{"compound": "free pair of neutral magnesium and rhenium atoms", "system": "lowest-lying electronic state obtained", "method": "scalar-relativistic r²SCAN", "highest occupied molecular orbital energy at a separation of 0.25 Å [eV]": -5.36, "highest occupied molecular orbital energy at a separation of 0.3 Å [eV]": -5.26, "highest occupied molecular orbital energy at a separation of 0.35 Å [eV]": -5.50, "highest occupied molecular orbital energy at a separation of 0.4 Å [eV]": -5.70, "highest occupied molecular orbital energy at a separation of 0.45 Å [eV]": -5.01, "highest occupied molecular orbital energy at a separation of 0.5 Å [eV]": -5.25}
{"compound": "an isolated pair of neutral Mg and Cl atoms", "system": "lowest electronic state found", "method": "scalar-relativistic r²SCAN", "highest occupied molecular orbital energy at a separation of 0.9 Å [eV]": -3.19, "highest occupied molecular orbital energy at a separation of 1 Å [eV]": -3.20, "highest occupied molecular orbital energy at a separation of 1.1 Å [eV]": -3.39, "highest occupied molecular orbital energy at a separation of 1.2 Å [eV]": -3.66, "highest occupied molecular orbital energy at a separation of 1.3 Å [eV]": -3.90, "highest occupied molecular orbital energy at a separation of 1.4 Å [eV]": -4.07}
{"compound": "free pair of neutral hydrogen and arsenic atoms", "system": "lowest-lying electronic state obtained", "method": "scalar-relativistic r²SCAN", "highest occupied molecular orbital energy at a separation of 0.05 Å [eV]": -6.22, "highest occupied molecular orbital energy at a separation of 0.07 Å [eV]": -6.18, "highest occupied molecular orbital energy at a separation of 0.1 Å [eV]": -6.16, "highest occupied molecular orbital energy at a separation of 0.125 Å [eV]": -6.20, "highest occupied molecular orbital energy at a separation of 0.15 Å [eV]": -6.26, "highest occupied molecular orbital energy at a separation of 0.2 Å [eV]": -6.36}
{"compound": "free pair of neutral chromium and arsenic atoms", "system": "lowest-lying electronic state obtained", "method": "scalar-relativistic r²SCAN", "highest occupied molecular orbital energy at a separation of 0.25 Å [eV]": -3.47, "highest occupied molecular orbital energy at a separation of 0.3 Å [eV]": -3.02, "highest occupied molecular orbital energy at a separation of 0.35 Å [eV]": -3.13, "highest occupied molecular orbital energy at a separation of 0.4 Å [eV]": -4.54, "highest occupied molecular orbital energy at a separation of 0.45 Å [eV]": -4.63, "highest occupied molecular orbital energy at a separation of 0.5 Å [eV]": -4.57}
{"compound": "free pair of neutral tellurium and lead atoms", "system": "lowest-lying electronic state obtained", "method": "scalar-relativistic r²SCAN", "highest occupied molecular orbital energy at a separation of 0.9 Å [eV]": -2.95, "highest occupied molecular orbital energy at a separation of 1 Å [eV]": -2.80, "highest occupied molecular orbital energy at a separation of 1.1 Å [eV]": -3.09, "highest occupied molecular orbital energy at a separation of 1.2 Å [eV]": -3.48, "highest occupied molecular orbital energy at a separation of 1.3 Å [eV]": -3.84, "highest occupied molecular orbital energy at a separation of 1.4 Å [eV]": -4.14}
{"compound": "free pair of neutral lead and bismuth atoms", "system": "lowest-lying electronic state obtained", "method": "scalar-relativistic r²SCAN", "highest occupied molecular orbital energy at a separation of 0.45 Å [eV]": -2.67, "highest occupied molecular orbital energy at a separation of 0.5 Å [eV]": -3.38, "highest occupied molecular orbital energy at a separation of 0.6 Å [eV]": -3.12, "highest occupied molecular orbital energy at a separation of 0.7 Å [eV]": -2.10, "highest occupied molecular orbital energy at a separation of 0.8 Å [eV]": -2.17, "highest occupied molecular orbital energy at a separation of 0.9 Å [eV]": -2.82}
{"compound": "free pair of neutral carbon and nickel atoms", "system": "lowest-lying electronic state obtained", "method": "scalar-relativistic r²SCAN", "highest occupied molecular orbital energy at a separation of 0.8 Å [eV]": -4.04, "highest occupied molecular orbital energy at a separation of 0.9 Å [eV]": -4.12, "highest occupied molecular orbital energy at a separation of 1 Å [eV]": -4.22, "highest occupied molecular orbital energy at a separation of 1.1 Å [eV]": -4.32, "highest occupied molecular orbital energy at a separation of 1.2 Å [eV]": -4.99, "highest occupied molecular orbital energy at a separation of 1.3 Å [eV]": -5.13}
{"compound": "an isolated pair of neutral Mg and Cd atoms", "system": "lowest electronic state found", "method": "scalar-relativistic r²SCAN", "highest occupied molecular orbital energy at a separation of 1.1 Å [eV]": -4.34, "highest occupied molecular orbital energy at a separation of 1.2 Å [eV]": -4.23, "highest occupied molecular orbital energy at a separation of 1.3 Å [eV]": -4.03, "highest occupied molecular orbital energy at a separation of 1.4 Å [eV]": -3.89, "highest occupied molecular orbital energy at a separation of 1.5 Å [eV]": -3.76, "highest occupied molecular orbital energy at a separation of 1.6 Å [eV]": -3.66}
{"compound": "free pair of neutral lithium and vanadium atoms", "system": "lowest-lying electronic state obtained", "method": "scalar-relativistic r²SCAN", "highest occupied molecular orbital energy at a separation of 0.07 Å [eV]": -3.21, "highest occupied molecular orbital energy at a separation of 0.1 Å [eV]": -3.34, "highest occupied molecular orbital energy at a separation of 0.125 Å [eV]": -3.99, "highest occupied molecular orbital energy at a separation of 0.15 Å [eV]": -3.38, "highest occupied molecular orbital energy at a separation of 0.2 Å [eV]": -2.77, "highest occupied molecular orbital energy at a separation of 0.25 Å [eV]": -2.57}
{"compound": "free pair of neutral barium and lanthanum atoms", "system": "lowest-lying electronic state obtained", "method": "scalar-relativistic r²SCAN", "highest occupied molecular orbital energy at a separation of 0.8 Å [eV]": -4.70, "highest occupied molecular orbital energy at a separation of 0.9 Å [eV]": -4.04, "highest occupied molecular orbital energy at a separation of 1 Å [eV]": -2.89, "highest occupied molecular orbital energy at a separation of 1.1 Å [eV]": -2.54, "highest occupied molecular orbital energy at a separation of 1.2 Å [eV]": -2.67, "highest occupied molecular orbital energy at a separation of 1.3 Å [eV]": -2.97}
{"compound": "free pair of neutral potassium and rubidium atoms", "system": "lowest-lying electronic state obtained", "method": "scalar-relativistic r²SCAN", "highest occupied molecular orbital energy at a separation of 2 Å [eV]": -2.80, "highest occupied molecular orbital energy at a separation of 2.2 Å [eV]": -2.80, "highest occupied molecular orbital energy at a separation of 2.4 Å [eV]": -2.79, "highest occupied molecular orbital energy at a separation of 2.6 Å [eV]": -2.77, "highest occupied molecular orbital energy at a separation of 2.8 Å [eV]": -2.74, "highest occupied molecular orbital energy at a separation of 3 Å [eV]": -2.71}
{"compound": "free pair of neutral carbon and lanthanum atoms", "system": "lowest-lying electronic state obtained", "method": "scalar-relativistic r²SCAN", "highest occupied molecular orbital energy at a separation of 1.6 Å [eV]": -3.45}